DFT results

With PBEsol+SOC, we obtain for Fe2AgGa3 in P4/mmm (spins alternating (100) planes) a magnetic moment of 0.0 μB/atom.
Calculations on Ce2GeBr2 in P-3m1 with rev-vdW-DF2 yield a magnetic moment of 0.4 μB/atom.
Calculations on CaGdPTe in R3m with HSE yield a magnetic moment of 1.8 μB/atom.
Calculations on BaMoAsO6 in P312 with HSE yield a magnetic moment of 0.1 μB/atom.